Within ωB97M-V//ωB97X-D3(BJ), gaseous RuO(OH)2 (name: dihydroxooxoruthenium) (remark: not checked against measurements; a ground state's spin is unsure) is found to have an ionization energy without geometry relaxation of 9.68 eV, an adiabatic ionisation energy of 9.30 eV, an electron affinity (vertical) of 1.95 eV and an EA (adiabatic) of 2.15 eV.

Within r²SCAN with semicore states, an O atom (bonded to 2 In and 1 Ga at 1.85 to 2.26 Å) in amorphous In-Ga-Zn oxide (In:Ga:Zn = 5:1:6) (defect-free, quenched sample 3) (remark: such values missed their lab check; a learned potential made the glass) is found to have a ¹⁷O quadrupolar coupling constant C_Q of -4.92 MHz.

Within ωB97M-V//ωB97X-D3(BJ), dissociative electron attachment to gas-phase NiOF yielding F⁻ and NiO (remark: not checked against measurements; the double hybrid and the other functionals disagree) is found to have a thermodynamic energy threshold E_thr at 0 K of 1.17 eV.

the (21-31) twin boundary in hexagonal close-packed osmium was studied in LAK + Landauer transport (remark: the same calculation in r2SCAN missed its lab check), where its specific resistance (resistance × area) equals 1.40 fΩ m², its average electron reflection coefficient equals 62.2 % and its Landauer conductance per unit cross-sectional area equals 0.4431 ×10¹⁵ S/m².

A surface Ga atom (bonded to 5 O; 4.4 Å below the adsorbate-free surface's top heavy atom) beside intact adsorbed TiCl4 on amorphous InGaZnO4 with a surface OH density of 6.9 nm⁻² (surface coverage 0.86 nm⁻²) was studied in PBEsol ΔSCF on r²SCAN+rVV10 geometries (remark: its lab check passed, but had no case like this; one small patch, and a learned potential made the glass; the surface is metastable, as it has a lower form; its calibration, in a metal, may not carry over; a bond of the surface opens), where its gallium 2p3/2 ionisation energy referred to the adsorbate-free surface's vacuum level after calibration against a single measured line equals 1121.88 eV.

The reaction O-H* + SiH2(NEt2)2 → O-SiH(NEt2)2* + H2 (first ligand exchange) on amorphous SiO2 surface with 4.1 OH groups per square nanometer (1.45 nm² supercell) was studied in r²SCAN+rVV10 (remark: this method missed its lab check on barriers; one patch of a glass that a learned potential made), where its E_act (adsorbed reactants → TS) equals 1.41 eV, its ΔE‡ relative to separated reactants equals 0.19 eV, its activation barrier for the reverse reaction, starting from the adsorbed products equals 2.25 eV and its effective activation barrier E_eff (maximum height of any state above any preceding state, desorption included) equals 1.41 eV.

Within transition-state theory on r²SCAN+rVV10, the reaction OH* + ethanedithiol → C2H5S2* + H2O (ethanedithiol = 1,2-ethanedithiol) on OH-terminated amorphous HfO2 (6.7 OH nm⁻²) (1.19 nm² slab cell, gas phase at 10 Pa) (remark: not checked against measurements; one patch of a glass that a learned potential made; the product isn't quite the equation's) is found to have an Arrhenius-form activation energy for release of the gaseous product from the surface at 250 °C of 0.47 eV, a log10(ν_des / s⁻¹) of the gaseous product at 250 °C of 16.6 and a log10 of the first-order rate constant for desorption of the gaseous product in s⁻¹ at 250 °C of 12.1.

Ga-site Zr at the (0001) ESF in hexagonal GaN (#186) (in the q = +1 charge state) was studied in PBEsol on r²SCAN geometries (remark: not checked against measurements), where its dopant segregation energy at the site closest to the fault plane, taken from the side of the polar fault with the lower dopant energy, negative values meaning segregation is favored equals 0.241 eV and its minimum segregation energy over sites near the planar fault, for the side of the polar fault on which the defect has the lower energy, negative if bound to the fault equals 0.057 eV.

Within optB88-vdW//rev-vdW-DF2, surface decomposition of CHOH* to COH* + H* on the Si termination of TiSi2(111) in the C54 phase (remark: the same calculation in rev-vdW-DF2 missed its lab check) is found to have a forward barrier E_a,fwd, referenced to the adsorbed reactant of 0.76 eV.

Within optB88-vdW//rev-vdW-DF2, the reaction Co(acac)2* → Co(acac)* + acac* on Si-terminated CoSi2(111) (acac: acetylacetonate) (remark: this method puts whole depositions too far uphill) is found to have a reaction energy relative to isolated adsorbed species, without coadsorbate interactions of -0.80 eV.

Within transition-state theory on r²SCAN+rVV10, the reaction RuCpEt(CO)2 → Ru(C5H5)Et(CO)* + CO (RuCpEt(CO)2 = dicarbonyl(cyclopentadienyl)(ethyl)ruthenium) on OH-terminated amorphous Ta2O5 (4.7 OH nm⁻²) (1.27 nm² slab cell, gas phase at 10 Pa) (remark: this method missed its lab check on sticking probabilities; one patch of a glass that a learned potential made; the saddle may be that of another motion; the slab has a lower form; with estimated vibrations) is found to have a log10(ν / s⁻¹) of the reaction out of the adsorbed state at 250 °C of 12.5 and a log10 of the surface reaction rate constant relative to the adsorbed state, k in s⁻¹, T = 250 °C of -7.5.

Tetrakis(dimethylamido)hafnium adsorbed on a full inhibitor layer of (dimethylamino)trimethylsilane (bound by SiMe3(NMe2) + H* → SiC3H9* + C2H7N; 2.0 per nm²), less one molecule per cell, on beta-Si3N4 (0001) with 6.0 OH and 6.0 NH groups per nm² (1.50 nm² supercell) was studied in r²SCAN+rVV10 (remark: not checked against measurements; the slab has a lower form), where its E_ads of the molecule (negative = bound) equals -1.37 eV.

Within rev-vdW-DF2, Al(CH3)2_ads on molybdenum (321) is found to have a sum of net atomic Bader charges over the adsorbate of 0.11 e, a work function change upon adsorption at one adsorbate per 1.11 nm² of -0.14 eV and a highest-frequency harmonic mode of the adsorbate of 3001 cm⁻¹.

Within r²SCAN-D4/SMD//B3LYP-D4 with no outer waters, the aqueous ligand substitution [Zr(C2H4NO2)(OH)3(H2O)] + C2H5NO2 → [Zr(C2H4NO2)2(OH)2(H2O)] + H2O (ligand, in any protonation state: glycinate) (remark: not checked against measurements, and ωB97M-V/SMD's mean absolute error on binding constants is 8.1 log units) is found to have a log K value for the reaction at 25 °C of 2.4.

The etch step (*Si)2SiCl2 + F(g) → (*Si)SiCl2F + *Si• (F• breaking the Si-Si back bond; once the site has reacted with 1 Cl2) on Si(111) with every top Si atom bearing a single Cl (1.15 nm² surface cell) was studied in rev-vdW-DF2//r²SCAN+rVV10 (remark: not checked against measurements; an adsorbed atom starts beneath the surface; includes the strain of a crowded layer), where its binding energy of the reactant on the surface before reaction (negative if bound) equals -0.87 eV.

Al0.67Sc0.33N in the zinc blende structure with magnesium occupying 6.25% of the cation sites and compensating vacancies at 2.08% of the nitrogen sites (zero stress, one Al29Sc16Mg3N47 special quasirandom structure (SQS)) was studied in r²SCAN (remark: the same calculation in HSE06 missed its lab check), where its calculated band gap E_g (counting any defect levels) equals 1.86 eV.